Calculated properties

Within LAK on r2SCAN geometries, an O atom (bonded to 1 In, 1 Ga and 2 Zn; to 1 In, 1 Ga and 1 Zn without the defect; 3.48 Å from the defect) at interstitial H (charge -1; as a hydroxyl; nearest metals Zn at 2.7 Å, In at 2.7 Å, Ga at 3.0 Å, Ga at 3.1 Å and In at 3.2 Å) in low-density amorphous InGaZnO₄ (5.24 g/cm³) (remark: such values missed their lab check; a learned potential made the glass; metals trap two of the electrons, and in HSE06 such forms are almost never as stable as charge +1; includes a lasting rearrangement of the glass) is found to have a ¹⁷O quadrupolar coupling constant C_Q of 3.00 MHz.